1. TiFeCoGa [F-43m]: HSEsol atomic volume 11.5 Å³/atom
2. InGa4N3As2 [R3m]: PET-OMAD-S (machine-learned potential) compression modulus 101 GPa
3. HfZr4Ag [P4/mmm]: DFT (r2SCAN) (remark: without LO-TO splitting) highest phonon wavenumber at q = 0 (without LO–TO splitting) 181 cm⁻¹
4. Ta3CN2 [P-62m]: DFT (PBEsol) phonon-limited in-plane resistivity ρ_ab at 300 K 16.27 μΩ·cm, c-axis resistivity due to electron-phonon scattering at 300 K 40.42 μΩ·cm, electron-phonon coupling constant λ 0.323, electronic mean free path at T = 300 K 6.271 nm
5. CaZn2PCl3 [Pm]: DFT (r2SCAN) volumetric mass density 2.946 g/cm3, average nearest-neighbor distance 2.408 Å, unit-cell edge length a 6.119 Å, unit-cell parameter b 4.146 Å, c lattice constant 6.847 Å, conventional unit cell angle β 90.33 degrees
6. InGaSSe [P63mc]: HSE06+D3 calculated bandgap 1.65 eV
7. IrGa2 [Immm]: DFT (r2SCAN) volumetric mass density 12.85 g/cm3, average nearest-neighbor distance 2.620 Å, unit-cell edge length a 2.964 Å, unit-cell parameter b 3.639 Å, c lattice constant 7.947 Å, mean distance d_avg of the 12 nearest atoms from the Ga site 2.735 Å
8. Hg2WO4 [C2/c]: DFT (r2SCAN) heat of formation -1.50 eV atom⁻¹ [experiment: Hg2WO4 (phase not stated): formation enthalpy -958 kJ/mol (298 K)]